Formula  Case  Method  Remark  Reaction threshold energy from thermochemistry at 0 K [eV]
ion-pair production in the gas phase (e + WClBr3 → WClBr2⁺ + Br⁻ + e)  -  r²SCAN-D4//ωB97X-D3(BJ)  not checked against measurements; a ground state's spin is unsure  8.02
dissociative electron ionisation of an isolated TaF4(NCO) molecule into TaF3(NCO)⁺, atomic fluorine and 2 outgoing electrons  -  B2GP-PLYP-D3(BJ)//ωB97X-D3(BJ)  not checked against measurements  13.07
gas-phase dissociative electron attachment e⁻ + ZnEt(SH) → Zn(SH)⁻ + C2H5  -  B2GP-PLYP-D3(BJ)//ωB97X-D3(BJ)  not checked against measurements  1.11
the gas-phase dissociative ionization e⁻ + BMe(NH2)2 → BMe(NH2)⁺ + NH2 + 2 e⁻  -  B2GP-PLYP-D3(BJ)//ωB97X-D3(BJ)  not checked against measurements  11.44
gas-phase dissociative electron attachment e⁻ + ZnMeI → ZnI⁻ + CH3  -  B2GP-PLYP-D3(BJ)//ωB97X-D3(BJ)  not checked against measurements  0.71
dissociative electron ionisation of an isolated CF3OCH3 molecule into CF3OCH2⁺, atomic hydrogen and 2 outgoing electrons  parent molecule: methyl trifluoromethyl ether  B2GP-PLYP-D3(BJ)//ωB97X-D3(BJ)  this method's mean absolute error is over its lab check's limit  12.29
gas-phase dissociative electron attachment e⁻ + Mo(PhEt)(CO)3 → Mo(CO)3⁻ + PhEt  PhEt: ethylbenzene  ωB97M-V//ωB97X-D3(BJ)  not checked against measurements  1.72
gas-phase ion-pair formation e⁻ + InF3(thf) → InF2(thf)⁺ + F⁻ + e⁻  thf: tetrahydrofuran  r²SCAN-D4//ωB97X-D3(BJ)  not checked against measurements  8.67
gas-phase ion-pair formation e⁻ + AlH(NHtBu) → AlH⁻ + NHtBu⁺ (rearranged) + e⁻  -  r²SCAN-D4//ωB97X-D3(BJ)  not checked against measurements  7.59
dissociative electron ionisation of an isolated NbBr5 molecule giving neutral NbBr4, Br⁺ and 2 outgoing electrons  -  r²SCAN-D4//ωB97X-D3(BJ)  not checked against measurements  14.20
gas-phase dissociative ionization e⁻ + GeCl2(thf) → GeCl(thf)⁺ + Cl + 2 e⁻  thf: tetrahydrofuran  r²SCAN-D4//ωB97X-D3(BJ)  not checked against measurements  10.12
electron-attachment-induced cleavage of vapor-phase NH2 into neutral NH and the atomic hydrogen anion  -  CCSD(T)//ωB97X-D3(BJ)  not checked against measurements  3.22
dissociative attachment (e + Sr(O2CH) → O2CH⁻ + Sr, gas phase)  -  B2GP-PLYP-D3(BJ)//ωB97X-D3(BJ)  not checked against measurements  1.25
the gas-phase dissociative electron attachment e⁻ + Mo(NH2)3 → Mo(NH2)2⁻ + NH2  -  PBE0-D3(BJ)//ωB97X-D3(BJ)  not checked against measurements  3.23
gas-phase dissociative ionization e⁻ + WOF4(OMe2) → WOF3(OMe2) + F⁺ + 2 e⁻  -  PBE0-D3(BJ)//ωB97X-D3(BJ)  not checked against measurements  22.47
electron-attachment-induced cleavage of vapor-phase WCl(OH) into neutral W(OH) and the atomic chlorine anion  -  PBE0-D3(BJ)//ωB97X-D3(BJ)  not checked against measurements; a ground state's spin is unsure  1.32